Computed values

Task: estimate the r²SCAN+rVV10 result for zinc-blende magnesium monosulfide.
Answer: Debye velocity v$_{D}$ 3.48 km/s, highest acoustic velocity v$_{max}$ over all propagation directions 7.04 km/s, lowest elastic wave velocity along any direction 2.29 km/s, polycrystalline acoustic impedance 13.6 MRayl and κ$_{min}$ (Cahill, 300 K) 0.79 W m⁻¹ K⁻¹